{"formula": "aluminium nitride", "case": "Zr_Al-N_i associate, net charge 0 e", "xc": "r²SCAN", "remark": "such values missed their lab check, which had only other elements", "ΔE_B(Al 2p) w.r.t. perfect bulk (initial-state approx., 1 atom, 5.8 Å from defect center) [eV]": 0.35}